Calculated properties

We ran B3LYP on Zn8In7BP8S8 in R3m and found that its formation energy from the elements is -0.60 eV atom⁻¹.
When Zn4SeS3 in R3m is calculated with HSE06 hybrid DFT, the formation energy from the elements is -0.94 eV atom⁻¹.
When Y4BBr5 in C2/m is calculated with r²SCAN+rVV10, the formation energy from the elements is -1.65 eV atom⁻¹.
When SrCaYRuO6 in P21 is calculated with r2SCAN meta-GGA, the formation energy from the elements is -2.72 eV atom⁻¹.
We ran r2SCAN meta-GGA on Y2Ni12P7 in P-6 and found that its formation energy from the elements is -0.81 eV atom⁻¹.
When Nb2VAlB8 in P6/mmm is calculated with r2SCAN meta-GGA, the formation energy from the elements is -0.58 eV atom⁻¹.
When Zr6O in P-31c is calculated with r2SCAN meta-GGA, the formation energy from the elements is -0.88 eV atom⁻¹.
When Hf2NbAl in Cmcm is calculated with r2SCAN meta-GGA, the formation energy from the elements is -0.25 eV atom⁻¹.
When Li2Ni2N in P4/mmm is calculated with r2SCAN meta-GGA, the formation energy from the elements is -0.27 eV atom⁻¹.
We ran HSE06 hybrid DFT on alpha-Sn2P2O7 in P21/c and found that its formation energy from the elements is -1.97 eV atom⁻¹.
When Y4In3Al(AsO4)8 in I-42m is calculated with B3LYP, the formation energy from the elements is -2.03 eV atom⁻¹.
We ran HSE06 hybrid DFT on BaSrLaBiO6 in Pc and found that its formation energy from the elements is -2.39 eV atom⁻¹.
We ran r²SCAN+rVV10 on Rb2HgSnTe4 in I-42m and found that its formation energy from the elements is -0.70 eV atom⁻¹.
When Ca3Mg4Sn4 in Immm is calculated with r²SCAN+rVV10, the formation energy from the elements is -0.57 eV atom⁻¹.
We ran r2SCAN meta-GGA on Pd6CuZn2 in P42/mnm and found that its formation energy from the elements is -0.35 eV atom⁻¹.
When Y4Co3Ga16 in P4/mmm is calculated with r2SCAN meta-GGA, the formation energy from the elements is -0.51 eV atom⁻¹.